Computed values

Compound, Symmetry, Case, Method, Energy of formation [eV/atom]
matlockite-type SrClF, -, -, HSE06, -3.41
Ti32C24N8S, #8, nonmagnetic calculation, r2SCAN, -1.17